With DD-r²SCAN, we obtain for C at an interstitial site in Si (silicon) (net spin 0 μB at charge 0 and 1 μB at charge -1) (remark: such values missed their lab check) an emission width at 0 K (hole capture at charge -1) of 0.15 eV.
With DD-r²SCAN, we obtain for Sc on Hf's site next to a vacancy of O in HfZrO4 [Pc] (on the O site with 2 Hf + 2 Zr neighbours at a mean 2.19 Å, net spin 1 μB at charge 0 and 0 μB at charge -1, in a metastable form at charge 0) (remark: the host also self-traps holes; such values missed their lab check) an emission width at 0 K (hole capture at charge -1) of 0.50 eV.